## COS on clean Ge(100)-p(2×2) with buckled dimers, associative (non-dissociative) adsorption at 0.78 nm⁻²
HSE06-D3//r2SCAN+rVV10 results
remark: the same calculation in r2SCAN+rVV10 missed its lab check
adsorption energy, negative when adsorption is favourable: -1.17 eV

## Pd on Mo's site in free-standing monolayer 2H-MoS2
HSE06 results
remark: the spin is unsure; may be a broken-symmetry spin state; such sites, shapes and spins missed their lab check
spin magnetic moment per supercell, charge state 0: 0.0 μB

## wurtzite AlN co-doped with Mg (25% of cation sites) and Ti (25% of cation sites), no applied stress, one SQS realization with cell contents Al<sub>24</sub>Mg<sub>12</sub>Ti<sub>12</sub>N<sub>48</sub>
r²SCAN results
remark: not checked against measurements
unit-cell dimension a: 3.233 Å
unit-cell edge c: 5.026 Å

## gas-phase oxidative addition of SiH<sub>2</sub>Cl<sub>2</sub> to CuI to form Cu(SiH<sub>2</sub>Cl)ClI
ωB97X-D3(BJ) results
Δ‡S at 298 K and 1 bar (triplet path, vs. separated reactants): -119.8 J/(mol K)
ΔE<sub>ZPE</sub> (triplet TS minus separated reactants): -5.4 kJ/mol

## Si (silicon) [Fd-3m], (110) biaxial tension, equal in-plane strains, zero out-of-plane normal stress
r²SCAN results
length of the most stretched Si–Si bond at 0% biaxial strain: 2.356 Å
length of the most stretched Si–Si bond at 0.8% biaxial strain: 2.370 Å
length of the most stretched Si–Si bond at 2% biaxial strain: 2.393 Å
length of the most stretched Si–Si bond at 4% biaxial strain: 2.433 Å
length of the most stretched Si–Si bond at 6% biaxial strain: 2.476 Å
length of the most stretched Si–Si bond at 8% biaxial strain: 2.521 Å

## monoclinic hafnia, Ru dopant on a Hf site, μ<sub>tot</sub>(q = -2) = 0 μB, μ<sub>tot</sub>(q = -3) = 1 μB
HISS results
remark: a lower electronic state was found; one charge is never the lowest (negative U); the carrier changes its orbital on the way; one vibration describes it poorly; such barriers missed their lab check, and real ones can be far lower
classical electron-capture energy barrier from the crossing of the configuration-coordinate curves, initial charge -2: 1.06 eV

## InGaZnO<sub>4</sub> (amorphous), O atom (bonded to 1 In, 1 Ga and 1 Zn; 3.01 Å from the defect) at interstitial H (charge -1; as H on metal; nearest metals Ga at 1.6 Å, Zn at 1.7 Å, In at 2.9 Å, Zn at 3.0 Å and Zn at 3.5 Å)
r²SCAN results
remark: not checked against measurements; a learned potential made the glass; usually not the lowest form at this charge; includes a lasting rearrangement of the glass; without the cell's charged background, about 0.2 eV higher per unit of positive charge; with the core hole its sign may differ
initial-state O 1s core-level binding energy shift relative to the O average in the defect-free film: -0.06 eV
initial-state contribution to the O 1s binding energy shift, referenced to the same atom with no defect present: -0.04 eV

## SiO<sub>2</sub>(101) (α-cristobalite, 4.9 Si–CH<sub>3</sub> nm⁻²), surface O atom (bonded to 2 Si, and to Al of the adsorbate; 1.5 Å below the adsorbate-free surface's top heavy atom) beside intact adsorbed AlCl3, 0.61 nm⁻² coverage
r2SCAN+rVV10 results
O-Si bond length (min): 1.72 Å
longest O–Si bond length: 1.73 Å
substrate–adsorbate bond distance d(O–Al): 1.93 Å

## adsorbed Zn(C<sub>2</sub>H<sub>5</sub>)<sub>2</sub> on Mo(110)
rev-vdW-DF2 results
remark: some starts fell apart, so it may be short-lived
nearest surface Mo distance from adsorbate Zn: 2.62 Å
nearest surface Mo distance from adsorbate C: 2.32 Å
nearest surface Mo distance from adsorbate H: 2.13 Å
longest Zn–C bond in the adsorbed species: 2.41 Å
intra-adsorbate C–C bond length: 1.53 Å

## (N<sub>2</sub>)_i in a-GaZnO (Ga:Zn = 5:1), charge 0, as an N2 molecule, with N bonded to no metal, and N bonded to Ga at 2.27 Å
r²SCAN results
remark: a learned potential made the glass
N–N bond length: 1.092 Å
highest harmonic frequency from a partial Hessian of the defect atoms only: 2405 cm⁻¹
⟨q<sub>Bader</sub>⟩ of those N atoms: -0.03 e

## wurtzite AlN [P63mc], Sn on Al's site next to a vacancy of Al, in the lowest form on its migration path
PBEsol results
remark: a rival form or path lies close; not checked against measurements
relaxation volume of the defect with charge -2, electron chemical potential at the VBM: 11.5 Å^3
relaxation volume at charge -2, Fermi level at the bottom of the conduction band: -1.7 Å^3

## amorphous phase of In-Ga-Zn-O with 2:1:1 cation stoichiometry, O atom (bonded to 2 In and 1 Ga; 2.91 Å from the defect) at an O vacancy (charge 0; the missing O was bonded to 1 In, 1 Ga and 1 Zn; nearest metals Ga at 1.5 Å, In at 1.9 Å, Zn at 2.5 Å, Ga at 3.4 Å and Zn at 3.5 Å)
HSE06 on r2SCAN geometries results
remark: such values missed their lab check; a learned potential made the glass
¹⁷O QCC (C_Q): 3.45 MHz